Simulation summary

HfZrS2Se2 (Cm), sheet, 1 layer | PBE+D3(BJ) | energy of cleavage 0.41 J/m2
MoSSe (Pnma), sheet, 4 layers | r2SCAN+D3(BJ)-ATM | energy of cleavage 0.31 J/m2
InGaSe2 (R3m), sheet, 1 layer | PET-OMAD-S+D3(BJ) (machine-learned potential) | energy of cleavage 0.49 J/m2
MoSTe (R3m), sheet, 5 layers | PBE+D3(BJ) | energy of cleavage 0.87 J/m2